{"compound": "InGaZnO4 (amorphous, low density, 5.24 g/cm³)", "system": "H atom (neighbours Zn at 1.77 Å (which has 4 O), In at 2.38 Å (5 O); nearest O at 2.29 and 2.43 Å) with the most spin in its sphere at interstitial H (charge 0; as H on metal; nearest metals Zn at 1.8 Å, In at 2.4 Å, Zn at 2.6 Å, In at 2.7 Å and Zn at 2.8 Å)", "method": "DFT (r2SCAN)", "remark": "a learned potential made the glass; the structure isn't a minimum in HSE06; this form is never the stable one in HSE06", "integrated s spin density within the atom's PAW sphere [electrons]": 0.213}